Calculated properties

Q: What does PBE0-D3(BJ)/SMD//B3LYP-D4 give for F⁻ attack on a Si(OSiH3)F2-OSiH3 cluster representing SiO2 with Si–O bond rupture in aqueous medium (1 M etchant, 6 more waters treated explicitly, associative channel) (remark: this method missed its lab check; the change with temperature is unreliable)?
A: The base-10 logarithm of the per-bond Eyring rate in s⁻¹ at 80 °C and an etchant concentration of 1 mol L⁻¹ is 5.9.

Q: What does ωB97M-V/C-PCM//B3LYP-D4 give for Si–O bond scission in aqueous Si(OH)3-OSi(OSiH3)3, a molecular model of SiO2, by H2O with the aid of H3PO4 (1 M etchant, 3 more waters treated explicitly, associative channel) (remark: this method missed its lab check; the change with temperature is unreliable)?
A: The base-10 logarithm of the per-bond Eyring rate in s⁻¹ at 80 °C and an etchant concentration of 1 mol L⁻¹ is 1.6 and the base-10 logarithm of the per-bond Eyring rate in s⁻¹ at 160 °C and an etchant concentration of 1 mol L⁻¹ is 1.6.

Task: estimate the PBE0-D3(BJ)/SMD//B3LYP-D4 result for the Ti–O scission reaction between HF and a water-solvated titanium silicate cluster (Ti(OSiH3)2(OH)-OSiH3) (microsolvated by 3 extra waters, 1 mol/L etchant, metal binds the entering ligand first) (remark: this method missed its lab check; the change with temperature is unreliable; the metal has fewer neighbors than in many solids, so may react far more easily than its film; the metal may hold too few waters; ωB97M-V's barriers on metals are below measured ones; forms with a further bridge, which can be much lower, were left out).
Answer: base-10 logarithm of the per-bond Eyring rate in s⁻¹ at 80 °C and an etchant concentration of 1 mol L⁻¹ 5.8

Task: estimate the ωB97M-V/C-PCM//B3LYP-D4 result for the aqueous oxidation of the Si-H bond of SiF3-H by peracetic acid with HF (stepwise oxidation mechanism, with 3 additional explicit waters, etchant as a preformed complex at 1 M) (remark: this method missed its lab check; the change with temperature is unreliable).
Answer: log10 of the reaction rate per bond in 1/s from the Eyring equation at 80 °C with the preassociated etchant complex at 1 M -1.6

Q: What does LC-ωPBE-D3(BJ)/SMD//B3LYP-D4 give for the aqueous cleavage of the Si-O bond of Si(OH)3-OC(O)CH3 (a cluster model of deposited SiO2) by water (helped by H3PO4) (1 M etchant, 3 more waters treated explicitly, associative channel) (remark: this method missed its lab check; the change with temperature is unreliable)?
A: The base-10 logarithm of the per-bond Eyring rate in s⁻¹ at 80 °C and an etchant concentration of 1 mol L⁻¹ is 4.0 and the base-10 logarithm of the per-bond Eyring rate in s⁻¹ at 160 °C and an etchant concentration of 1 mol L⁻¹ is 3.5.

Task: estimate the ωB97M-V/C-PCM//B3LYP-D4 result for the aqueous cleavage of the Si-Ge bond of SiH-Ge at a corner of a ten-atom cage cut from silicon and capped with H, as on a (111) face, with Si elsewhere (a cluster model of SiGe) by F⁻ (1 M etchant, 3 more waters treated explicitly, associative channel) (remark: this method missed its lab check; the change with temperature is unreliable; ωB97M-V's barriers for Ge and SiGe are far above those from measured etch rates).
Answer: base-10 logarithm of the per-bond Eyring rate in s⁻¹ at 80 °C and an etchant concentration of 1 mol L⁻¹ -1.6

Task: estimate the LC-ωPBE-D3(BJ)/SMD//B3LYP-D4 result for Si nitride Si-N bond cleavage by H2F3⁻ (Si(NH2)F2-N(SiH3)2 cluster, aqueous phase) (1 M etchant, 3 more waters treated explicitly, associative channel) (remark: this method missed its lab check; the change with temperature is unreliable; ωB97M-V's Si-N barriers are far below those from measured etch rates).
Answer: base-10 logarithm of the per-bond Eyring rate in s⁻¹ at 80 °C and an etchant concentration of 1 mol L⁻¹ 5.1

Task: estimate the PBE0-D3(BJ)/SMD//B3LYP-D4 result for the aqueous scission of the aluminum–oxygen bond in AlCl2(H2O)-OAl(OH)2(H2O) (a molecular model for Al2O3) by HF in the presence of H3O⁺ (reactants plus 3 explicit H2O, preformed etchant complex conc. 1 M, incoming group attaches to the metal first) (remark: this method missed its lab check; the change with temperature is unreliable; the metal has fewer neighbors than in many solids, so may react far more easily than its film; the metal may hold too few waters; ωB97M-V's barriers on metals are below measured ones; forms with a further bridge, which can be much lower, were left out).
Answer: log10 of the reaction rate per bond in 1/s from the Eyring equation at 80 °C with the preassociated etchant complex at 1 M 7.2

Task: estimate the r²SCAN-D4/SMD//B3LYP-D4 result for the breaking of the Si–F bond in Si(OH)3-F by aqueous OH⁻ (1 M etchant, 2 more waters treated explicitly, associative channel) (remark: this method missed its lab check; the change with temperature is unreliable).
Answer: base-10 logarithm of the per-bond Eyring rate in s⁻¹ at 80 °C and an etchant concentration of 1 mol L⁻¹ 5.9

Q: What does DLPNO-CCSD(T)/CBS//B3LYP-D4 plus ωB97M-V/SMD solvation give for the cleavage of the Ge–Si bond by HF in water for the Ge(SiH3)(OH)2-SiH3 cluster model of SiGe (no further explicit solvent waters, etchant at 1 M, direct pathway, no adduct) (remark: this method missed its lab check; the change with temperature is unreliable; ωB97M-V's barriers for Ge and SiGe are far above those from measured etch rates)?
A: The base-10 logarithm of the per-bond Eyring rate in s⁻¹ at 80 °C and an etchant concentration of 1 mol L⁻¹ is -16.3.

Task: estimate the ωB97M-V/C-PCM//B3LYP-D4 result for the aqueous cleavage of the Ge-O bond of Ge(OH)3-OSiH3 (a cluster model of SiGe's oxide) by HF2⁻ (4 further explicit waters, etchant at 1 mol/L, associative path) (remark: this method missed its lab check; the change with temperature is unreliable).
Answer: base-10 logarithm of the per-bond Eyring rate in s⁻¹ at 80 °C and an etchant concentration of 1 mol L⁻¹ 6.7

Q: What does ωB97M-V/C-PCM//B3LYP-D4 give for the breaking of the silicon-silicon bond in Si(OH)3-SiH2F (a molecular model of silicon) by the OH⁻ ion in water (1 M etchant, 3 more waters treated explicitly, associative channel) (remark: this method missed its lab check; the change with temperature is unreliable)?
A: The base-10 logarithm of the per-bond Eyring rate in s⁻¹ at 80 °C and an etchant concentration of 1 mol L⁻¹ is 5.7.

Q: What does PBE0-D3(BJ)/SMD//B3LYP-D4 give for the aqueous oxidation of the Si-H bond of Si(SiH3)3-H (a cluster model of silicon) by H2O2 (1 further explicit water, etchant at 1 mol/L, multistep oxidation) (remark: this method missed its lab check; the change with temperature is unreliable)?
A: The base-10 logarithm of the per-bond Eyring rate in s⁻¹ at 80 °C and an etchant concentration of 1 mol L⁻¹ is -10.5.

Q: What does PBE0-D3(BJ)/SMD//B3LYP-D4 give for the cleavage of the Si–O bond by H3PO4 in water for the SiF3-OSiH3 cluster model of SiO2 (1 M etchant, 6 more waters treated explicitly, associative channel) (remark: this method missed its lab check; the change with temperature is unreliable)?
A: The base-10 logarithm of the per-bond Eyring rate in s⁻¹ at 80 °C and an etchant concentration of 1 mol L⁻¹ is 3.9 and the base-10 logarithm of the per-bond Eyring rate in s⁻¹ at 160 °C and an etchant concentration of 1 mol L⁻¹ is 3.5.

Task: estimate the PBE0-D3(BJ)/SMD//B3LYP-D4 result for Si–N bond cleavage in Si(CH3)2(NH2)-NHSiH3 (SiCN cluster model) by HO2⁻ in aqueous solution with the anion's O–O bond left intact (1 M etchant, 3 more waters treated explicitly, associative channel) (remark: this method missed its lab check; the change with temperature is unreliable; ωB97M-V's Si-N barriers are far below those from measured etch rates).
Answer: base-10 logarithm of the per-bond Eyring rate in s⁻¹ at 80 °C and an etchant concentration of 1 mol L⁻¹ -0.1

Q: What does PBE0-D3(BJ)/SMD//B3LYP-D4 give for the breaking of the silicon-silicon bond in SiH(SiH3)2-SiH3 (a molecular model of silicon) by the OH⁻ ion in water (1 M etchant, 4 more waters treated explicitly, associative channel) (remark: this method missed its lab check; the change with temperature is unreliable)?
A: The base-10 logarithm of the per-bond Eyring rate in s⁻¹ at 80 °C and an etchant concentration of 1 mol L⁻¹ is 2.1.

Q: What does LC-ωPBE-D3(BJ)/SMD//B3LYP-D4 give for Si nitride Si-N bond cleavage by H2PO4⁻ (Si(NHSiH3)(OH)2-NHSiH3 cluster, aqueous phase) (1 M etchant, 3 more waters treated explicitly, associative channel) (remark: this method missed its lab check; the change with temperature is unreliable; ωB97M-V's Si-N barriers are far below those from measured etch rates)?
A: The base-10 logarithm of the per-bond Eyring rate in s⁻¹ at 80 °C and an etchant concentration of 1 mol L⁻¹ is 3.2 and the base-10 logarithm of the per-bond Eyring rate in s⁻¹ at 160 °C and an etchant concentration of 1 mol L⁻¹ is 2.9.

Task: estimate the PBE0-D3(BJ)/SMD//B3LYP-D4 result for the HF-induced splitting of the Si–N bond in a water-solvated silicon nitride cluster (Si(OH)3-NH2) (1 M etchant, 2 more waters treated explicitly, associative channel) (remark: this method missed its lab check; the change with temperature is unreliable; ωB97M-V's Si-N barriers are far below those from measured etch rates).
Answer: base-10 logarithm of the per-bond Eyring rate in s⁻¹ at 80 °C and an etchant concentration of 1 mol L⁻¹ 8.6

Task: estimate the DLPNO-CCSD(T)/CBS//B3LYP-D4 plus ωB97M-V/SMD solvation result for the aqueous cleavage of the Si-H bond of SiH(CH3)2-H (a cluster model of hydrogen-rich SiC or SiCO) by HF (3 more waters included explicitly, 1 mol dm⁻³ etchant, proceeds directly with no adduct) (remark: this method missed its lab check; the change with temperature is unreliable).
Answer: base-10 logarithm of the per-bond Eyring rate in s⁻¹ at 80 °C and an etchant concentration of 1 mol L⁻¹ -6.4

Q: What does r²SCAN-D4/SMD//B3LYP-D4 give for the aqueous cleavage of the Si-N bond of Si(NHSiH3)2(NH2)-NH2 (a cluster model of silicon nitride) by HF with HCl (3 further explicit waters, etchant at 1 mol/L, its parts already together, associative path) (remark: this method missed its lab check; the change with temperature is unreliable; ωB97M-V's Si-N barriers are far below those from measured etch rates)?
A: The log10 of the reaction rate per bond in 1/s from the Eyring equation at 80 °C with the preassociated etchant complex at 1 M is 4.3.

Task: estimate the ωB97M-V/C-PCM//B3LYP-D4 result for acidic Si–N hydrolysis (cluster: SiF3-NHCH3, model for: SiCN, etchant: aq. H3O⁺) (1 M etchant, 3 more waters treated explicitly, associative channel) (remark: this method missed its lab check; the change with temperature is unreliable; probably too high, as the hydronium must stay beside the bond; ωB97M-V's Si-N barriers are far below those from measured etch rates).
Answer: base-10 logarithm of the per-bond Eyring rate in s⁻¹ at 80 °C and an etchant concentration of 1 mol L⁻¹ 2.9 and base-10 logarithm of the per-bond Eyring rate in s⁻¹ at 160 °C and an etchant concentration of 1 mol L⁻¹ 4.6

Q: What does r²SCAN-D4/SMD//B3LYP-D4 give for the HO2⁻-mediated cleavage of the Si-N bond of the silicon nitride cluster model SiH(OH)2-NHSiH3 in water, the O-O bond of HO2⁻ staying intact (1 M etchant, 3 more waters treated explicitly, associative channel) (remark: this method missed its lab check; the change with temperature is unreliable; ωB97M-V's Si-N barriers are far below those from measured etch rates)?
A: The base-10 logarithm of the per-bond Eyring rate in s⁻¹ at 80 °C and an etchant concentration of 1 mol L⁻¹ is 7.6.

Q: What does ωB97M-V/C-PCM//B3LYP-D4 give for the aqueous cleavage of the Si-Si bond of SiF-Si at a corner of a ten-atom cage cut from silicon and capped with H, as on a (111) face (a cluster model of silicon) by F⁻ with NH4⁺ (extra explicit H2O: 3, etchant: 1 mol/L, preassociated, mechanism: associative) (remark: this method missed its lab check; the change with temperature is unreliable; B3LYP-D4 and ωB97M-V disagree, so the saddle may be misplaced)?
A: The log10 of the reaction rate per bond in 1/s from the Eyring equation at 80 °C with the preassociated etchant complex at 1 M is 0.0.

Q: What does ωB97M-V/C-PCM//B3LYP-D4 give for the aqueous cleavage of the Si-C bond of Si(OH)3-CH3 (a cluster model of a low-k organosilicate) by OH⁻ (1 further explicit water, etchant at 1 mol/L, associative path) (remark: this method missed its lab check; the change with temperature is unreliable; B3LYP-D4 and ωB97M-V disagree, so the saddle may be misplaced; with so few waters the barrier may be far off)?
A: The base-10 logarithm of the per-bond Eyring rate in s⁻¹ at 80 °C and an etchant concentration of 1 mol L⁻¹ is -2.9.

Q: What does ωB97M-V/C-PCM//B3LYP-D4 give for the aqueous cleavage of the Hf-O bond of HfF3-OSi(OH)3 (a cluster model of a silicate of Hf) by HF (3 further explicit waters, etchant at 1 mol/L, a path on which the metal first binds the new group) (remark: this method missed its lab check; the change with temperature is unreliable; the metal has fewer neighbors than in many solids, so may react far more easily than its film; the metal may hold too few waters; ωB97M-V's barriers on metals are below measured ones; forms with a further bridge, which can be much lower, were left out)?
A: The base-10 logarithm of the per-bond Eyring rate in s⁻¹ at 80 °C and an etchant concentration of 1 mol L⁻¹ is 9.4.

Task: estimate the LC-ωPBE-D3(BJ)/SMD//B3LYP-D4 result for the oxidation by aqueous H2O2 of the Si–Si bond in silicon modeled as a SiH(SiH3)2–SiH3 cluster (extra explicit H2O: 2, etchant: 1 mol/L, reaction type: multistep oxidation) (remark: this method missed its lab check; the change with temperature is unreliable).
Answer: base-10 logarithm of the per-bond Eyring rate in s⁻¹ at 80 °C and an etchant concentration of 1 mol L⁻¹ -10.5

Q: What does ωB97M-V/SMD//B3LYP-D4 give for the breaking of the Al-O bond in [Al(OH)3-OSi(OH)3]⁻ (a model cluster for aluminum silicate) by HCl in aqueous solution (reactants plus 3 explicit H2O, preformed etchant complex conc. 1 M, incoming group attaches to the metal first) (remark: this method missed its lab check; the metal has fewer neighbors than in many solids, so may react far more easily than its film; the metal may hold too few waters; ωB97M-V's barriers on metals are below measured ones; forms with a further bridge, which can be much lower, were left out)?
A: The log10 of the reaction rate per bond in 1/s from the Eyring equation at 25 °C with the preassociated etchant complex at 1 M is 4.1.

Task: estimate the r²SCAN-D4/SMD//B3LYP-D4 result for acid-mediated (H3O⁺) hydrolytic rupture of the Ge–O bond in the oxidized-SiGe model compound Ge(OH)3-OSiH3 in water (1 M etchant, 6 more waters treated explicitly, associative channel) (remark: this method missed its lab check; the change with temperature is unreliable; probably too high, as the hydronium must stay beside the bond).
Answer: base-10 logarithm of the per-bond Eyring rate in s⁻¹ at 80 °C and an etchant concentration of 1 mol L⁻¹ 5.7 and base-10 logarithm of the per-bond Eyring rate in s⁻¹ at 160 °C and an etchant concentration of 1 mol L⁻¹ 5.0

Q: What does PBE0-D3(BJ)/SMD//B3LYP-D4 give for hydrolytic Si–N scission mediated by aqueous H2SO4 in a SiF3-NHSiH3 cluster representing silicon nitride (extra explicit H2O: 3, etchant: 1 mol/L, preassociated, mechanism: associative) (remark: this method missed its lab check; the change with temperature is unreliable; rough, as its top isn't a saddle; ωB97M-V's Si-N barriers are far below those from measured etch rates)?
A: The log10 of the reaction rate per bond in 1/s from the Eyring equation at 80 °C with the preassociated etchant complex at 1 M is 5.6 and the log10 of the reaction rate per bond in 1/s from the Eyring equation at 160 °C with the preassociated etchant complex at 1 M is 5.1.

Task: estimate the LC-ωPBE-D3(BJ)/SMD//B3LYP-D4 result for the aqueous cleavage of the Si-O bond of Si(OH)2-O in the ring Si(OH)2O(SiH2O)3 (a cluster model of SiO2) by HF2⁻ with NH4⁺ (extra explicit H2O: 3, etchant: 1 mol/L, preassociated, mechanism: associative) (remark: this method missed its lab check; the change with temperature is unreliable).
Answer: log10 of the reaction rate per bond in 1/s from the Eyring equation at 80 °C with the preassociated etchant complex at 1 M 3.9

Q: What does PBE0-D3(BJ)/SMD//B3LYP-D4 give for acidic Si–O hydrolysis (cluster: SiF3-OSi(OH)3, model for: SiO2, etchant: aq. H3O⁺) (1 M etchant, 2 more waters treated explicitly, associative channel) (remark: this method missed its lab check; the change with temperature is unreliable; probably too high, as the hydronium must stay beside the bond)?
A: The base-10 logarithm of the per-bond Eyring rate in s⁻¹ at 80 °C and an etchant concentration of 1 mol L⁻¹ is -0.5 and the base-10 logarithm of the per-bond Eyring rate in s⁻¹ at 160 °C and an etchant concentration of 1 mol L⁻¹ is 0.0.

Q: What does LC-ωPBE-D3(BJ)/SMD//B3LYP-D4 give for the aqueous oxidation of the Si-H bond of SiH(GeH3)2-H (a SiGe cluster model) by H2O2 with NH3 (stepwise oxidation mechanism, with 3 additional explicit waters, etchant as a preformed complex at 1 M) (remark: this method missed its lab check; the change with temperature is unreliable)?
A: The log10 of the reaction rate per bond in 1/s from the Eyring equation at 80 °C with the preassociated etchant complex at 1 M is -9.2.